First-principles data

[ωB97M-V/C-PCM//B3LYP-D4] rupture of the Si–O bond in the Si(OH)2-O moiety of the Si(OH)2O(SiH2O)2 ring (a cluster mimicking strained SiO2) by H3PO4 in aqueous medium, associative pathway, 3 additional explicit waters, etchant concentration 1 mol/L (remark: this method missed its lab check): Gibbs free energy of the first intermediate (adduct) relative to the separated reactants at 25 °C = 42.7 kJ/mol